First-principles data

With HSE06 hybrid DFT, we obtain for ZrIr₂Zn [#123] (+1.5% isotropic strain within the (110) plane) a calculated band gap Eg of 0.00 eV.
Calculations on AgInSnTeSe₃ [#1] with r2SCAN meta-GGA yield a formation energy from the elements of -0.44 eV per atom.
Calculations on MgCd₄S₂Te₃ [#160] with HSE06 hybrid DFT (remark: without LO-TO splitting) yield a maximum zone-center phonon frequency (no LO-TO splitting) of 363 cm⁻¹.
Calculations on CsKRbBiF₆ [#146] with SevenNet-l3i5 (machine-learned potential) yield an elastic constant C44 of 11.87 GPa, a highest Γ-point phonon frequency of the simulation cell of 424.4 cm⁻¹, a ν (Hill average) of 0.303, a vL (polycrystal) of 3.037 km/s, a polycrystalline transverse sound velocity of 1.614 km/s and a θD^el of 190.2 K.